| compound | symmetry | functional | mean free path of electrons at 300 K [nm] |
|---|---|---|---|
| Sc3SnC | Pm-3m | phonons alone in r²SCAN, at 300 K | 8.0 |
| Nb-Ga-Al compound NbGa<sub>2</sub>Al | I-4m2, no. 119 | phonons alone in PBEsol, at 300 K | 34.4 |